DFT results

With PBEsol, we obtain for a (001)-oriented film of SrCuSn2 (about 9 Å thick, with Ge for the outermost Sn) a mean distance to the nearest neighbour of 2.747 Å, a height between the outermost atoms of 6.887 Å and a distance from a replaced site to the nearest atom of the rest of the film of 2.390 Å.
Calculations on an As substitutional on Co in full-Heusler MnCo2Ge (6.25% As) with r2SCAN yield a lattice constant a of 5.744 Å, a mean distance from the doped site to its 8 nearest neighbours of 2.587 Å and a change in volume per atom of 3.136 %.
With r2SCAN+SOC, we obtain for a Si substitutional on Al (next to 6 Al, 2 Cu and 6 Ru) in monoclinic Ru5CuAl6 [C2/m, #12] (1 in 12) a density of states within about 0.4 eV of the Fermi level of 0.389 states/eV per atom.
Calculations on the (10-11) surface of La4Ga2Al [R-3m] (4.4 Å film) with r2SCAN yield a mean distance to the nearest neighbour of 2.991 Å, a distance between the film's outermost nuclei of 3.626 Å and a shortest distance between two atoms of 2.951 Å.